Computed values

(001)-oriented orthorhombic PtSi surface [Pnma, No. 62], 9.0 Å thick film / GGA-PBE / mean distance to the closest neighbouring atom 2.414 angstrom / z$_{max}$ − z$_{min}$ of the slab's atomic positions 7.991 angstrom / separation of the closest pair of atoms 2.386 angstrom
ZnSe, (10-10) film, t ≈ 10 Å, outermost Se atoms replaced with Te / GGA-PBE / mean distance to the closest neighbouring atom 2.480 angstrom / z$_{max}$ − z$_{min}$ of the atomic positions 9.207 angstrom / nearest-neighbor distance between a substituted site and the rest of the film 2.528 angstrom
HfTaCrN3 [Imm2], (010) surface, 4.4 Å film / GGA-PBEsol / mean distance to the closest neighbouring atom 2.104 angstrom / z$_{max}$ − z$_{min}$ of the slab's atomic positions 2.840 angstrom / separation of the closest pair of atoms 2.062 angstrom
(111)-oriented α-Al surface, 9.2 Å thick film / r2SCAN meta-GGA / mean distance to the closest neighbouring atom 2.825 angstrom / z$_{max}$ − z$_{min}$ of the slab's atomic positions 6.981 angstrom / separation of the closest pair of atoms 2.825 angstrom
Zn2STe [R3m], (11-20) surface, 6.1 Å film / GGA-PBEsol / mean distance to the closest neighbouring atom 2.354 angstrom / z$_{max}$ − z$_{min}$ of the slab's atomic positions 4.696 angstrom / separation of the closest pair of atoms 2.249 angstrom
(100)-oriented NbVSe$_4$ surface [Cmmm, No. 65], 17.3 Å thick film / GGA-PBEsol / mean distance to the closest neighbouring atom 2.444 angstrom / z$_{max}$ − z$_{min}$ of the slab's atomic positions 16.78 angstrom / separation of the closest pair of atoms 2.375 angstrom
MoSeTe [P6$_3$mc, No. 186], sheet, thickness of 4 layers / PBE+D3(BJ) / mean distance to the closest neighbouring atom 2.594 angstrom / z$_{max}$ − z$_{min}$ of the atomic positions 23.26 angstrom / mean interlayer spacing ⟨d⟩ 6.588 angstrom
(10$\bar{1}$0)-oriented C14 Ni$_3$W$_2$Si surface, 8.2 Å thick film / GGA-PBE / mean distance to the closest neighbouring atom 2.420 angstrom / z$_{max}$ − z$_{min}$ of the slab's atomic positions 6.921 angstrom / separation of the closest pair of atoms 2.297 angstrom